Within r²SCAN, an O atom (bonded to 1 In, 1 Ga and 1 Zn; 3.92 Å from the defect) at an O vacancy (charge 0; the missing O was bonded to 2 In and 2 Zn; nearest metals Zn at 1.5 Å, Zn at 1.9 Å, In at 1.9 Å, In at 2.4 Å and Ga at 3.5 Å) in a-InGaZnO4 (cooling rate 270 K/ps) (remark: not checked against measurements; a learned potential made the glass; with the core hole its sign may differ) is found to have an initial-state oxygen 1s core-electron binding energy minus its mean value in the film without defects of -0.85 eV and a defect-induced initial-state shift in the O 1s binding energy of the same atom of -0.08 eV.